Simulation summary

amorphous gallium-zinc oxide (5:1 Ga:Zn), O atom (bonded to 3 Ga; 3.24 Å from the defect) at an O vacancy holding one H (charge -1; as H on metal; the missing O was bonded to 3 Ga; nearest metals Ga at 1.5 Å, Ga at 1.7 Å, Ga at 2.1 Å, Ga at 3.2 Å and Ga at 3.4 Å) by LAK on r2SCAN geometries (remark: such values missed their lab check; a learned potential made the glass; metals trap two of the electrons, and in HSE06 such forms are almost never as stable as charge +1) → quadrupole coupling C_Q of ¹⁷O 3.99 MHz
amorphous 1:1:4 indium-gallium-zinc oxide, O atom (bonded to 1 Ga and 2 Zn; 2.79 Å from the defect) at an O vacancy holding one H (charge -1; as H on metal; the missing O was bonded to 2 Ga and 1 Zn; nearest metals Ga at 1.8 Å, Zn at 1.9 Å, Ga at 2.7 Å, Ga at 3.1 Å and Ga at 3.4 Å) by r²SCAN (remark: such values missed their lab check; a learned potential made the glass; it may ionize in a larger cell; metals trap two of the electrons, and in HSE06 such forms are almost never as stable as charge +1) → quadrupole coupling C_Q of ¹⁷O -3.99 MHz, field-gradient asymmetry η 0.82
amorphous 5:1:6 indium-gallium-zinc oxide, O atom (bonded to 1 In and 3 Zn; 3.94 Å from the defect) at interstitial H (charge +1; as a hydroxyl; nearest metals Zn at 2.5 Å, In at 2.6 Å, In at 2.7 Å, In at 3.1 Å and Ga at 3.2 Å) by HSE06 on r2SCAN geometries (remark: such values missed their lab check; a learned potential made the glass) → quadrupole coupling C_Q of ¹⁷O 2.33 MHz
amorphous 1:3:2 indium-gallium-zinc oxide, O atom (bonded to 1 In, 1 Ga and 1 Zn; 3.14 Å from the defect) at an O vacancy holding one H (charge +1; as H on metal; the missing O was bonded to 1 In and 2 Ga; nearest metals Ga at 1.9 Å, Ga at 1.9 Å, In at 2.7 Å, Zn at 3.4 Å and In at 3.5 Å) by r²SCAN (remark: such values missed their lab check; a learned potential made the glass) → quadrupole coupling C_Q of ¹⁷O 5.62 MHz, field-gradient asymmetry η 0.19